First-principles data

orthorhombic lanthanum borate (010) surface, 7.6 Å film / DFT-PBEsol / CBM depth below vacuum: 2.80 eV
TaSiC2 (11-20) surface (P3m1), 9.7 Å film / revPBE (remark: doubtful: it includes the strain energy of another functional's geometry) / γ_surf: 1.69 J/m²